Simulation summary

We ran HISS on the (Vac_{N}–Mn_{Ga}) defect complex in wurtzite GaN (P63mc) (N↑ − N↓ equivalent to 4 μB at q = +3 and 3 μB at q = +2) and found that its mass-weighted displacement ΔQ between the charge states (+3/+2) is 3.68 amu^½ Å and its largest displacement of an atom between the charge states (+3/+2) is 0.24 Å.

We ran r2SCAN on HSE06 geometries on Si on B's site next to Si on B's site in h-BN (P63/mmc) (at the measured lattice, charge +1, spin 1/2, about C1 symmetry, nucleus: N with 3 B at 1.44 to 1.45 Å, 3.77 Å from the atom with the most spin) (remark: in a test radical the isotropic part was over 25% off the all-electron value) and found that its isotropic ¹⁴N hyperfine coupling a is 2.23 MHz and its axial ¹⁴N hyperfine coupling b (A∥ = a + 2b) is 0.45 MHz.